formula & space group & system & measured & method & result \\
\hline
BiYCu2O6 & No. 146 & - & - & PBEsol & K0 132 GPa \\
AlTi2N & No. 194 & -1% uniaxial deformation along [1-100] & unstrained AlTi2N (MAX phase, P63/mmc): band gap = 0 eV (a metal, no gap) & rVV10 & calculated band gap 0.00 eV \\
Nb2VTiN2 & No. 44 & - & - & HSE06 & mean atomic volume 12.7 Å³ per atom \\
tin(IV) sulfide (SnS2) & No. 58 & - & - & PBEsol & mean atomic volume 24.1 Å³ per atom \\